Calculated properties

crystal, system, theory, remark, result
"C dangling bond (backed by three C, a C on a Si site of the top layer) with added O near the interface of SiO2 on the polar faces of 4H-SiC (model 4)", 1.1 Å into the 4H-SiC from its (0001) silicon-face interface with SiO2 (interface 1), HSE, one site in one model; the defect moves or rebonds away from this site, "net spin moment (charge state 0) 1 μB; length of the O atom's shortest bond, to C (charge state 0) 1.206 Å; intrinsic atomic orbital (IAO) charge of the O atom (charge state 0) -0.41 e; largest Hirshfeld spin of one atom, on C (charge state 0) 0.57 μB"
regular As-As bond with added O near the interface of Al2O3 on As-terminated GaAs(001), "1.0 Å into the GaAs from its upper (001) interface with Al2O3, arsenic-terminated (interface 1)", HSE, one site in one model; the passivant doesn't stay bonded at the defect, "net spin moment (charge state -2) 0.00 μB; length of the O atom's shortest bond, to Al (charge state -2) 1.768 Å; intrinsic atomic orbital (IAO) charge of the O atom (charge state -2) -0.87 e"